compound; case; functional; Bader charge of the reacting F atom at the transition state [e]; Bader charge of the reacting H atom at the transition state [e]
bare Re(0001); etch step HF(g) → F (on 3 Re) + H (on 3 Re) (HF breaking its H-F bond), 1.05 nm² cell; r2SCAN+rVV10; -0.68; 0.18